First-principles data

According to HSE06-D3(BJ)//r2SCAN+rVV10, the reaction O-H* + Hf(NMe2)4 → O-Hf(NMe2)3* + HNMe2 (first ligand exchange) on hexagonal La2O3(0001) hydroxylated to 10.0 OH/nm² (1.20 nm² cell) (remark: r2SCAN+rVV10 missed its lab check on barriers; the path ends above the lowest product, and the step's own rise may be far lower) has an effective energy barrier including the desorption step (largest climb from any state to any later state) of 0.59 eV. According to HSE06-D3(BJ)//r2SCAN+rVV10, the etch step *Ga + *OH + HF(g) + HF(g) → *Ga-F + HF(g) + H2O(g) (HF turning OH into H2O, with a second HF as the proton's relay) on hydroxylated β-Ga2O3(010) with 5.8 μ1-OH and 5.8 μ-OH per nm² (1.37 nm² cell) (remark: not checked against measurements; a better way to the gas may need less; a higher saddle may lie on the way; the saddle covers only a later part of the step) has an overall Ea (max. rise from any state to a later one, incl. desorption) of 1.97 eV. According to RPBE//r2SCAN+rVV10, the etch step (*O)3SiCl + HF(g) + HF(g) → (*O)2SiClF + *OH + HF(g) (HF breaking the Si-O back bond, with a second HF as the proton's relay) on (101)-oriented SiO2 in the alpha-cristobalite phase with 4.9 surface Cl atoms per nm² (1.63 nm² cell) (remark: r2SCAN+rVV10 missed its lab check on barriers; a better way to the gas may need less) has an overall Ea (max. rise from any state to a later one, incl. desorption) of 1.28 eV. According to r2SCAN+rVV10, the ligand transfer F* + Al(C2H5)3 → C2H5* + AlF(C2H5)2, which hands C2H5 to a top Hf atom (originally bonded to 5 F and 1 O) on amorphous HfO2 with 6.7 F per nm² (1.19 nm² cell) (remark: this method missed its lab check on barriers; a higher saddle may lie on the way; a lower path may exist; a more strongly bound state lies off this path; one patch of a glass that a learned potential made; the barrier may be largely the molecule's release from another site; the surface is metastable, as it has a lower form) has an overall activation barrier including product desorption (maximum energy increase from any state to a subsequent one) of 1.94 eV. According to BEEF-vdW on rescaled rev-vdW-DF2 geometries, diffusion of subsurface F toward the Rh(110) surface (1.6 F atoms/nm², from its most stable site up to 2.15 Å deep to that on the surface) (remark: not checked against measurements; a host atom moved far off its site; the saddle leads to a state with a displaced host atom) has an energy barrier for the entire pathway, neglecting zero-point vibrational energy of 0.31 eV. At the r2SCAN+rVV10 on rescaled rev-vdW-DF2 geometries level, N diffusion toward the bulk at the W(100) surface (1.2 N atoms/nm², from its most stable site up to 2.15 Å deep to that 2.15 to 4.3 Å deep) (remark: the same calculation in rev-vdW-DF2 missed its lab check) shows an energy barrier for the entire pathway, neglecting zero-point vibrational energy of 1.50 eV. According to HSE06-D3(BJ)//r2SCAN+rVV10, the ligand transfer F* + SiCl2(CH3)2 → Cl* + SiFCl(CH3)2, which hands Cl to a top Zn atom (originally bonded to 4 F and 1 O) on surface-fluorinated wurtzite ZnO(10-10), θ(F) = 11.9 nm⁻² (1.34 nm² cell) (remark: r2SCAN+rVV10 missed its lab check on barriers; a higher saddle may lie on the way; a more strongly bound state lies off this path; the surface is metastable, as it has a lower form) has an overall activation barrier including product desorption (maximum energy increase from any state to a subsequent one) of 0.63 eV. According to ωB97M-V//r2SCAN+rVV10, the etch step *Al + *OH + HF(g) + H2O(g) → *Al-F + H2O(g) + H2O(g) (HF turning OH into H2O, with H2O as the proton's relay) on hydroxylated Al2O3(0001) facet (alpha phase, bridge-site OH at 15.3 per nm²) (1.37 nm² cell) (remark: not checked against measurements; a better way to the gas may need less; a lower path may exist; a surface atom is also pulled from its site) has an overall activation barrier including product desorption (maximum energy increase from any state to a subsequent one) of 3.17 eV. According to rev-vdW-DF2//r2SCAN+rVV10, the etch step (*Si)2(*SiF)Si• + SF4(g) → (*Si)2(*SiF)SiF + SF3(g) (the dangling bond taking F from SF4) on Si(100)-(2×1), with one F on each dimer atom (1.18 nm² cell) (remark: r2SCAN+rVV10 missed its lab check on barriers; a structure isn't fully relaxed; semilocal DFT tends to lower or remove radicals' barriers) has an overall Ea (max. rise from any state to a later one, incl. desorption) of 0.35 eV. According to BEEF-vdW on rescaled rev-vdW-DF2 geometries, inward migration of F at the N-terminated (10-11) surface of ε-TaN (the most weakly bound atom of an adsorbed layer of 4.8 F atoms/nm² (4 per cell), with the others left on the surface, from its most stable site on the surface to that up to 2.15 Å deep) (remark: not checked against measurements; the saddle leads to a state with a displaced host atom) has an energy barrier for the entire pathway, neglecting zero-point vibrational energy of 4.30 eV. At the RPBE on rescaled rev-vdW-DF2 geometries level, F diffusion toward the bulk at the Ir(111) surface (the most weakly bound atom of an adsorbed layer of 5.2 F atoms/nm² (3 per cell), with the others left on the surface, from its most stable site on the surface to that 2.15 to 4.3 Å deep) (remark: not checked against measurements; metastable, as a structure with another adatom moved lies lower; the saddle leads to a state with a displaced host atom; the saddle leads to a state with another adatom moved) shows an energy barrier for the entire pathway, neglecting zero-point vibrational energy of 6.62 eV. According to rev-vdW-DF2//r2SCAN+rVV10, the reaction O-H* + TiCl4 → O-TiCl3* + HCl (first ligand exchange) on OH-covered bixbyite Y2O3(111), bridging OH site density 3.1 per nm² (1.94 nm² cell) (remark: r2SCAN+rVV10 missed its lab check on barriers; a lower path may exist; other bonds change too) has an effective energy barrier including the desorption step (largest climb from any state to any later state) of 1.03 eV.